vanadium-doped SnO2 (space group P42/mnm) with 4.17% of the tin substituted (1.1×10²¹ dopant atoms/cm³), neutral dopants in a periodic supercell, undoped r2SCAN lattice parameters, without SOC
functional: TASK on r2SCAN geometries
remark: not checked against measurements
mean energy of the third-lowest minority-spin V d level in the conduction band (above the valence band edge): 5.43 eV
bottom of the third-lowest minority-spin V d level in the conduction band (above the valence band edge): 4.92 eV
top of the third-lowest minority-spin V d level in the conduction band (above the valence band edge): 6.08 eV
filling of the third-lowest minority-spin V d level in the conduction band: 0.0 %
share on V of the third-lowest minority-spin V d level in the conduction band: 46 %